compound & symmetry & case & theory & remark & result & experimental value \\
\hline
Cu & - & - & PBE & - & density 8.790 g cm⁻³; average nearest-neighbor distance 2.570 Å; a 3.635 Å; mean distance d$_{avg}$ of the 12 nearest atoms from the Cu site 2.570 Å & density = 8.96 g/cm³ (fc cubic, 293 K), a = 3.61 Å (fcc, 298 K) \\
HgCd7S6Te2 & P3m1 & - & Stillinger-Weber (force field) & - & compression modulus 57 GPa & - \\
Ta$_{2}$O$_{5}$ & Cmmm, no. 65 & +4.5% strain along [001], no Poisson relaxation & HSE06@PBE & - & computed E$_{g}$ 3.71 eV & unstrained Ta2O5 (phase not stated): band gap = 3.9 eV \\
Cs$_{4}$CdPb$_{3}$Br$_{12}$ & Im$\bar{3}$m, no. 229 & - & r²SCAN & - & volume per atom 39.9 Å³/atom & - \\
MoReC$_{2}$Se$_{2}$ & P2/m, no. 10 & - & LDA & - & mean distance d$_{avg}$ of the 2 nearest atoms from the Re site 1.976 Å & - \\
CaFe$_{2}$O$_{4}$ & Cmcm, no. 63 & uniaxially strained by -1% along [001] & PBEsol & - & average DOS within approximately ±0.4 eV of the Fermi level 0.680 states/eV per atom; spin polarization ratio near the Fermi energy -32.88 %; maximum site-projected spin moment 3.022 μ_B; strain energy 0.827 meV per atom; axial stress under uniaxial loading (tensile positive) -1.789 GPa & unstrained CaFe2O4 (Pnma): ordered moment = 4 μB (for Fe, 4.2 K) \\
Ca$_{2}$YInSe$_{5}$ & Cmc2$_{1}$, no. 36 & - & LDA & - & orientationally averaged effective hole mass (harmonic average) 0.696 mₑ & - \\
Cs2AgYBr6 & Fm-3m & - & MACE-MPA-0 (machine-learned potential) & - & volume per atom 37.2 Å³/atom & - \\
Cu4CdZnSn2S8 & P-42m & - & PBEsol & - & volume per atom 20.1 Å³/atom & - \\
Sc5Ga2N7 & C2/m & - & r²SCAN & doubtful: it includes the strain energy of another functional's geometry & ΔE$_{f}$ -1.59 eV per atom & - \\
Ti$_{8}$C$_{5}$ & R$\bar{3}$m, no. 166 & (0001) in-plane biaxial strain of +3%, no out-of-plane cell relaxation & PET-MAD-S 1.6 (machine-learned potential) & - & strain energy 28.31 meV per atom; direction-averaged in-plane stress σ$_{ip}$ (positive for tension) 11.89 GPa & - \\
ordered HfSi$_{0.5}$Ge$_{0.5}$ & Pmmm, no. 47 & - & LDA & without LO-TO splitting & highest Γ-point phonon frequency 323 cm-1 & - \\
ZrMoO5 & Pmn21 & - & PBE & - & ΔE$_{f}$ -2.51 eV per atom & - \\
Cu2NF & P-4m2 & - & SevenNet-l3i5 (machine-learned potential) & - & volume per atom 12.0 Å³/atom & - \\
GeIn$_{2}$Te$_{4}$ & - & ultrathin sheet, in-plane strain: -0.75%, biaxial & PET-MAD-S 1.6 (machine-learned potential) & - & strain energy 0.971 meV per atom; average in-plane stress σ$_{2D}$ (+ tensile, − compressive) -0.950 N/m & - \\
AgPd$_{2}$AuIn$_{2}$ & P3m1, no. 156 & - & PBEsol & - & density 12.13 g cm⁻³; average nearest-neighbor distance 2.768 Å; a 4.565 Å; c-axis length 5.669 Å; mean distance d$_{avg}$ of the 14 nearest atoms from the In site 3.003 Å & - \\
zinc-blende Si$_{0.5}$Ge$_{0.5}$ & - & at 2 gigapascals & LDA & - & a 5.456 Å; density 4.120 g cm⁻³; average nearest-neighbor distance 2.362 Å; d$_{min}$(Si–first shell) 2.362 Å; longest center-to-vertex distance in the Si coordination polyhedron 2.362 Å; ΔV/V$_{0}$ -2.194 % & - \\
Ca$_{3}$Zr$_{3}$Sn$_{2}$C$_{2}$ & P$\bar{4}$m2, no. 115 & (100) in-plane biaxial strain of +1%, no out-of-plane cell relaxation & SCAN & - & average DOS within approximately ±0.2 eV of the Fermi level 0.501 states/eV per atom & - \\
Sn$_{2}$CGe & Pm, no. 6 & - & r²SCAN & doubtful & average DOS within approximately ±0.2 eV of the Fermi level 0.347 states/eV per atom & - \\
AgCd2AlTe4 & Amm2 & - & r²SCAN & - & orientationally averaged effective hole mass (harmonic average) 0.280 mₑ; ΔE relative to the Pmm2 configuration -15.22 meV per atom & - \\
NiZnO$_{2}$ & P1, no. 1 & - & r2SCAN+rVV10 & - & maximum site-projected spin moment 1.579 μ_B & - \\
ordered Hf$_{0.5}$Ti$_{0.5}$Ge & Pmma, no. 51 & - & LDA & - & minimum optical phonon frequency ω$_{min}$ at the Γ point (imaginary modes negative) 38.75 cm-1 & - \\
MnGeO2 & C2/m & - & rev-vdW-DF2 & - & volume per atom 12.2 Å³/atom & - \\
MgSnCTe & R3m & - & PET-MAD-S 1.6 (machine-learned potential) & - & Hill shear modulus 21.23 GPa; Young's modulus E in the Hill approximation 54.55 GPa; elastic constant C$_{11}$ 85.95 GPa; elastic constant C$_{12}$ 27.93 GPa; elastic constant C$_{13}$ 18.40 GPa; elastic constant C$_{33}$ 79.45 GPa & - \\